Computed values

* orthorhombic InCo$_{2}$P [Pmmn]: r2SCAN magnetic moment per atom 0.00 Bohr magnetons per atom
* monoclinic In$_{5}$CsTe$_{8}$ [P2]: r²SCAN+rVV10 magnetic moment per atom 0.00 Bohr magnetons per atom
* TlTaS3 [Pnma]: r²SCAN+rVV10 magnetic moment per atom 0.00 Bohr magnetons per atom
* cubic Ti$_{2}$ZrN$_{4}$ [Fd$\bar{3}$m]: r²SCANh magnetic moment per atom 0.00 Bohr magnetons per atom
* Ir2Te3 [Pbcn]: r2SCAN magnetic moment per atom 0.00 Bohr magnetons per atom
* tetragonal NbSe$_{4}$ [P4/mcc]: r2SCAN magnetic moment per atom 0.00 Bohr magnetons per atom
* tetragonal AlInBeS$_{4}$ [I$\bar{4}$]: r²SCAN+rVV10 magnetic moment per atom 0.00 Bohr magnetons per atom
* orthorhombic Mn$_{7}$Ba$_{3}$O$_{10}$ [Pmmm]: r²SCAN+U magnetic moment per atom 0.00 Bohr magnetons per atom
* orthorhombic LaAsS [Pnma]: r²SCANh magnetic moment per atom 0.00 Bohr magnetons per atom
* elpasolite FeNaK$_{2}$F$_{6}$: r2SCAN magnetic moment per atom 0.00 Bohr magnetons per atom
* orthorhombic VMnPbO$_{5}$ [Pbam]: r2SCAN magnetic moment per atom 0.00 Bohr magnetons per atom
* tetragonal Ga$_{2}$Cd$_{2}$Ac [I4/mmm]: r2SCAN magnetic moment per atom 0.00 Bohr magnetons per atom
* tetragonal Mn$_{2}$BPN$_{4}$ [I$\bar{4}$]: r2SCAN magnetic moment per atom 0.00 Bohr magnetons per atom
* monoclinic BiCs$_{2}$Sb [P2$_{1}$/c]: r²SCAN+rVV10 magnetic moment per atom 0.00 Bohr magnetons per atom
* triclinic PdTe$_{2}$Cl$_{6}$ [P$\bar{1}$]: r²SCAN+rVV10 magnetic moment per atom 0.00 Bohr magnetons per atom
* NaW2N3 [R-3m]: r2SCAN magnetic moment per atom 0.00 Bohr magnetons per atom
* cubic Ta$_{3}$TiC$_{4}$ [Pm$\bar{3}$m]: r2SCAN magnetic moment per atom 0.00 Bohr magnetons per atom
* monoclinic Ir$_{4}$NiW$_{5}$ [P2$_{1}$/m]: r2SCAN magnetic moment per atom 0.00 Bohr magnetons per atom
* monoclinic VP$_{4}$ [C2/c]: r2SCAN magnetic moment per atom 0.00 Bohr magnetons per atom
* ThCr2Si2-type Ni$_{2}$LaAs$_{2}$: r2SCAN magnetic moment per atom 0.00 Bohr magnetons per atom
* cubic HfC$_{2}$N$_{4}$ [Pn$\bar{3}$m]: r2SCAN magnetic moment per atom 0.00 Bohr magnetons per atom
* triclinic Cr$_{8}$O$_{21}$ [P$\bar{1}$]: r²SCAN+U magnetic moment per atom 0.00 Bohr magnetons per atom
* tetragonal Ga$_{2}$Y$_{4}$N [I4/mmm]: r2SCAN magnetic moment per atom 0.00 Bohr magnetons per atom
* hexagonal Sn$_{2}$Ga$_{2}$GeO$_{3}$N$_{4}$ [P6$_{3}$/mmc]: r2SCAN magnetic moment per atom 0.00 Bohr magnetons per atom
* cubic Cd$_{4}$As$_{2}$Br$_{3}$ [Pa$\bar{3}$]: r²SCAN+rVV10 magnetic moment per atom 0.00 Bohr magnetons per atom
* MoTcN [P4/nmm]: PBEsol magnetic moment per atom 0.00 Bohr magnetons per atom
* tetragonal Hg$_{2}$GeTe$_{4}$ [I$\bar{4}$]: r2SCAN magnetic moment per atom 0.00 Bohr magnetons per atom
* La4S2Br3 [P-3m1]: vdW-DF3-opt2 magnetic moment per atom 0.00 Bohr magnetons per atom
* Si2Te3 [P6122]: HSE06 magnetic moment per atom 0.00 Bohr magnetons per atom
* AgCd7Ga27Al5N32 [P3m1]: r2SCAN magnetic moment per atom 0.00 Bohr magnetons per atom
* Al2Si7As2 [R3m]: r2SCAN magnetic moment per atom 0.00 Bohr magnetons per atom
* tetragonal MgSiAs$_{2}$ [P4$_{1}$2$_{1}$2]: r2SCAN magnetic moment per atom 0.00 Bohr magnetons per atom